Computed values

| formula | space group | case | theory | remark | result |
|---|---|---|---|---|---|
| CoPSe | Pbca | - | HSE06 | - | calculated E<sub>g</sub> (direct) 1.78 eV |
| PaOsAl2 | P21/m | neutral Al vacancy | r2SCAN | - | net magnetic moment of the vacancy supercell relative to the pristine supercell 0.00 μ_B |
| YZrCo6 | R3m | neutral Y vacancy, Y-rich | r2SCAN | - | formation enthalpy 1.57 eV |
| B8 BaO | - | H interstitial | r2SCAN, against HSE06's band edges | - | donor CTL below the CB minimum 0.96 eV; acceptor energy level E<sub>A</sub> measured from the top of the valence band 2.84 eV; deepest defect level measured from the nearest band edge 0.96 eV; formation energy of interstitial H⁺ with the Fermi level at the valence band maximum (H<sub>2</sub> gas reference) -1.32 eV |
| CuCaSF | P4/nmm | - | an estimate of Ce³⁺'s light (r2SCAN+U ΔSCF and a learned potential's force constants, scaled to measurement) | - | estimated Ce³⁺ 5d→4f emission energy 2.67 eV |
| ScPt8 | I4/mmm | - | r2SCAN+rVV10 | - | area fraction of {001} facets in the Wulff shape 2.5 % |
| Sc5Ge3 | P63/mcm | no spin | r2SCAN+rVV10 | - | ρ<sub>calc</sub> 4.61 g/cm3; crystal binding energy relative to isolated atoms 5.10 eV atom⁻¹; total density of states (TDOS) at E<sub>F</sub> 0.54 per eV per atom |
| Cd<sub>2</sub>MgSe<sub>3</sub> | Cmc2<sub>1</sub> | - | r2SCAN | - | calculated band gap E<sub>g</sub> 1.75 eV |
| Zr<sub>3</sub>SiO<sub>8</sub>(001) surface | I-42m | - | G₀W₀@r2SCAN, with the vacuum from r2SCAN | about 0.4 eV less on a face of like energy | G0W0 electron affinity of the most stable surface 2.90 eV; G0W0 ionization potential of the most stable surface 9.05 eV |
| Ti<sub>7</sub>Zn<sub>16</sub>PbO<sub>32</sub> | C2 | - | r2SCANh | - | calculated electronic band gap E<sub>g</sub> with SOC included 3.73 eV; ρ<sub>calc</sub> 5.72 g/cm3; energy above the lowest-energy combination of other phases 17 meV/atom |
| CsCl2F | P4/mmm | - | r2SCAN+rVV10 | - | equilibrium crystal shape (ECS) elongation 1.19; particle flatness (Wulff model) 1; relative area of the most exposed facet family in the Wulff construction 49 %; average surface energy of the equilibrium crystal shape 0.19 J m⁻²; E<sub>form</sub> (5 nm NP) -1.573 eV atom⁻¹; sphericity of the equilibrium crystal shape 0.90 |
| Ca3Cu2Sn2P4 | P-3m1 | - | HSE06 | - | calculated E<sub>g</sub> (direct) 0.95 eV; calculated electronic band gap E<sub>g</sub> with SOC included 0.23 eV |
| GdNi2Ga | Pnma | - | r2SCAN | - | ρ<sub>calc</sub> 8.86 g/cm3; energy above the lowest-energy combination of other phases 42 meV/atom; crystal binding energy relative to isolated atoms 4.52 eV atom⁻¹; total density of states (TDOS) at E<sub>F</sub> 0.59 per eV per atom |
| Cd4Te3S | P-4m2 | - | r2SCAN+rVV10 | - | calculated band gap E<sub>g</sub> 1.04 eV |
| IrCa<sub>4</sub>O<sub>6</sub> | R-3c | - | r2SCAN+rVV10 | - | calculated band gap E<sub>g</sub> 0.00 eV |
| RhGa<sub>3</sub>Hg<sub>8</sub>Cu<sub>4</sub>S<sub>16</sub> | C2 | - | HSEsol | - | maximum local moment m<sub>max</sub> 0.94 μ_B; spontaneous magnetization 0.03 T |